First-principles data

## 4H-silicon carbide (space group P63mc, hexagonal), defect pair of O at the C position and Mg at the Si position, 4H polytype, charge +1, spin 1/2, on the hexagonal site of C and the quasi-cubic site of Si, about C1 symmetry, nucleus: Si with 4 C at 1.85 to 1.89 Å, 1.85 Å from the atom with the most spin, the lower in isotropic coupling's size of 2 such
PBEsol on HSE06 geometries results
local spin population from Voronoi analysis: 0.005 electrons

## HfO2 (space group Pca21), F on O's site next to Sc on Hf's site, charge -1, spin 1/2, on the O site with 3 Hf at a mean 2.10 Å, about C1 symmetry, nucleus: Hf with 7 O at 2.06 to 2.25 Å, 3.44 Å from the atom with the most spin
DD-PBE0 on HSE06 geometries results
remark: this charge is never the stable one; the electron may be partly the host's own
local spin population from Voronoi analysis: 0.063 electrons

## HZO (space group Pc, monoclinic), defect pair of W at the Hf position and F at the O position, polar orthorhombic phase, Hf and Zr in alternate (001) planes, charge 0, spin 3/2, on the O site with 2 Hf and 1 Zr at a mean 2.11 Å, about C1 symmetry, nucleus: W with 5 O at 2.04 to 2.16 Å and 1 F at 2.20 Å, part of the defect and with the most spin
HSE06 results
local spin population from Voronoi analysis: 2.202 electrons
s-orbital spin population in the atom's PAW sphere: 0.124 electrons
local p-channel spin population (PAW-sphere projection): 0.005 electrons
d-orbital spin population in the atom's PAW sphere: 2.049 electrons
atomic f spin population ρ_f (PAW sphere): 0.002 electrons